First-principles data

At the r2SCAN level, hexagonal Cu1 Ga3 Sr2 in P6/mmm shows a density of 4.96 g/cm³, a cohesive energy of 3.09 eV/atom and a states at Fermi level of 0.672 per eV per atom.
According to r²SCAN+rVV10, arsenopyrite (FeAsS) has a density of 6.39 g/cm³, an energy above competing phases of -36 meV/atom and a cohesive energy of 4.09 eV/atom. In the lab, it shows a density of 6.07 g/cm³ (arsenopyrite, natural mineral).
According to r2SCAN, tetragonal S1 Sb4 Y5 in I4/m has a density of 5.67 g/cm³, an energy above competing phases of 22 meV/atom, a cohesive energy of 4.92 eV/atom and a states at Fermi level of 0.21 per eV per atom.
According to LDA, trigonal Hf1 S1 Te1 in P3m1 has a density of 7.70 g/cm³, an energy above competing phases of 26 meV/atom and a states at Fermi level of 0.29 per eV per atom.
At the r2SCAN level, SrSi2O5 in Cmce shows a density of 4.53 g/cm³, an energy above competing phases of 117 meV/atom and a cohesive energy of 6.23 eV/atom.
According to r²SCAN+U, triclinic Cu1 Gd3 O6 in P-1 has a density of 7.84 g/cm³ and an energy above competing phases of 27 meV/atom.
At the r²SCAN+rVV10 level, K2BaO2 in P-3m1 shows a density of 3.96 g/cm³, an energy above competing phases of 40 meV/atom and a cohesive energy of 3.77 eV/atom.
At the r2SCAN level, monoclinic F10 O2 Sn3 Sr1 in C2/m shows a density of 4.81 g/cm³, an energy above competing phases of -35 meV/atom and a cohesive energy of 4.50 eV/atom.
According to r²SCAN+rVV10, tetragonal Al2 Ge1 Mg1 N4 in I-42m has a density of 3.91 g/cm³, an energy above competing phases of 37 meV/atom and a cohesive energy of 5.27 eV/atom.
According to r²SCAN+rVV10, orthorhombic N8 Si5 Sr2 in Pmn2$_{1}$ has a density of 3.93 g/cm³, an energy above competing phases of -52 meV/atom and a cohesive energy of 5.88 eV/atom.
According to r2SCAN, K2HfO3 in P63/mcm has a density of 5.58 g/cm³, an energy above competing phases of -25 meV/atom and a cohesive energy of 5.49 eV/atom.
According to r²SCAN+rVV10, rhombohedral In1 Pr1 Te2 in R-3m has a density of 6.00 g/cm³ and an energy above competing phases of 50 meV/atom.
According to r2SCAN, orthorhombic Au7 K3 in Cmmm has a density of 9.32 g/cm³, an energy above competing phases of 6 meV/atom, a cohesive energy of 2.96 eV/atom and a states at Fermi level of 0.21 per eV per atom.
At the r2SCAN level, monoclinic Gd2 Ni2 O5 in C2/c shows a density of 7.98 g/cm³, an energy above competing phases of 86 meV/atom and a cohesive energy of 6.01 eV/atom.
According to r2SCAN, orthorhombic F4 La1 Rb1 in Pnma has a density of 4.96 g/cm³, an energy above competing phases of -27 meV/atom and a cohesive energy of 5.37 eV/atom.
According to r²SCAN+U, rhombohedral Cu11 Mn13 O32 in R32 has a density of 5.56 g/cm³ and an energy above competing phases of 16 meV/atom.
At the HSE06 level, rhombohedral Al5 S21 Y9 in R3 shows a density of 3.65 g/cm³ and an energy above competing phases of 8 meV/atom.
According to r2SCAN, tetragonal Ag1 O1 Sc3 in I4/mcm has a density of 5.09 g/cm³, an energy above competing phases of -72 meV/atom, a cohesive energy of 5.03 eV/atom and a states at Fermi level of 0.27 per eV per atom.
According to r2SCAN, cubic Pt6 Y1 Zr1 in Fm-3m has a density of 16.81 g/cm³, an energy above competing phases of 10 meV/atom, a cohesive energy of 6.58 eV/atom and a states at Fermi level of 0.41 per eV per atom.
According to r²SCAN+rVV10, BiScS3 in R3c has a density of 4.91 g/cm³, an energy above competing phases of 40 meV/atom and a cohesive energy of 4.47 eV/atom.
According to r2SCAN, orthorhombic Mg3 Ni2 Tb2 in Cmmm has a density of 5.62 g/cm³, an energy above competing phases of -3 meV/atom and a states at Fermi level of 0.63 per eV per atom.
At the r²SCAN+U level, orthorhombic O3 Rb2 V1 in Cmce shows a density of 3.84 g/cm³ and an energy above competing phases of 53 meV/atom.
At the r²SCAN+rVV10 level, orthorhombic ordered Mg$_{0.25}$Cd$_{0.75}$S in Pmn2$_{1}$ shows a density of 4.17 g/cm³, an energy above competing phases of 13 meV/atom and a cohesive energy of 3.27 eV/atom.
According to r2SCAN, SmTiGe in I4/mmm has a density of 6.79 g/cm³ and a states at Fermi level of 0.41 per eV per atom.
According to rev-vdW-DF2, triclinic As1 Bi3 S3 Te3 in P1 has a density of 6.61 g/cm³ and an energy above competing phases of 38 meV/atom.
According to r2SCAN, chalcopyrite CuAlTe$_{2}$ has a density of 5.24 g/cm³, an energy above competing phases of -37 meV/atom and a cohesive energy of 3.43 eV/atom. In the lab, it shows a density of 5.5 g/cm³ (chalcopyrite).
According to r²SCAN+rVV10, trigonal In1 S3 Si1 in P-31m has a density of 3.64 g/cm³, an energy above competing phases of -1 meV/atom and a cohesive energy of 4.06 eV/atom.
According to r²SCAN+rVV10, tetragonal O2 Si1 in I-42d has a density of 2.32 g/cm³, an energy above competing phases of 20 meV/atom and a cohesive energy of 6.51 eV/atom. In the lab, O2 Si1 (crystalline silica) shows a density of 2.66 g/cm³. In the lab, O2 Si1 (phase not stated) shows a cohesive energy of 424 kcal/mol.
At the rev-vdW-DF2 level, Cu2Te3 in C2/m shows a density of 7.29 g/cm³, an energy above competing phases of 30 meV/atom and a states at Fermi level of 0.41 per eV per atom.
According to r2SCAN, trigonal Ge1 Po2 Y3 in P-3m1 has a density of 7.01 g/cm³, an energy above competing phases of 16 meV/atom, a cohesive energy of 4.68 eV/atom and a states at Fermi level of 0.36 per eV per atom.
At the r²SCAN+U level, trigonal Co1 O6 Sb2 in P-31m shows a density of 6.32 g/cm³ and an energy above competing phases of 82 meV/atom.
According to r²SCAN+U, triclinic Cu1 Hg1 Mn2 O6 in P-1 has a density of 7.25 g/cm³ and an energy above competing phases of 33 meV/atom.